Computed values

PET-OMat-S (machine-learned potential) run on Ba2YFe3O8 (P4/mmm) finished: atomic volume = 14 A^3/atom
DFT-PBEsol run on ZnAlSbSe (R3m) (remark: doubtful: the gap is so narrow that the bands may be crossed or inverted) finished: computed bandgap = 0.0 eV
PET-OMAD-S (machine-learned potential) run on thoreaulite (Ta2SnO6), -1.5% biaxial strain in the (010) plane finished: E_strain = 3.298 meV atom⁻¹, mean biaxial stress (tension positive) = -2.777 GPa
DFT-PBEsol run on NaLu2NbO6 (P21/c) (remark: doubtful) finished: reciprocal of the direction-averaged inverse hole effective mass = 4.457 m_e
SCAN+rVV10 run on Zr2Ti2C3 (C2/m), +3% shear strain between [001] and [010] finished: density of states within about 0.2 eV of the Fermi energy = 0.388 states/eV per atom
DFT-PBEsol run on Co4LiGaGe2 (P4/mmm) finished: atomic volume = 11 A^3/atom
PBEsol+U run on LiLa2AgO2S2 (P-4m2) finished: reciprocal of the direction-averaged inverse hole effective mass = 0.615 m_e
HSE06@PBE run on ZnBr2, nanosheet finished: ionization potential (IP) = 7.8 eV
DFT-r2SCAN run on AgRbSn2O3 (R-3m) finished: electron effective mass = 1.53 m_e
EAM (force field) run on Mo2Co (I4/mcm) finished: G_Hill = 126.9 GPa, VRH Young's modulus = 326.1 GPa, single-crystal elastic constant C11 = 415.5 GPa, single-crystal elastic constant C12 = 192.5 GPa, single-crystal elastic constant C13 = 169.6 GPa, single-crystal elastic constant C33 = 380.1 GPa
DFT-PBEsol run on AuInGeSe2S2 (C2), +1.6% uniaxial strain along [100] finished: electron effective mass = 0.10 m_e
rev-vdW-DF2 run on GeS (Amm2), on the lattice of SnS finished: energy at which optical absorption first reaches 10 per micrometre = 1.415 eV, optical reflectance for 589 nm light = 39.79 %, refractive index at 589 nm = 4.080, k (589 nm) = 1.140, refractive index at 193 nm = 1.064, k (193 nm) = 1.954; vs experiment: unstrained GeS (Pnma): refractive index = 3.48 (at 589 nm)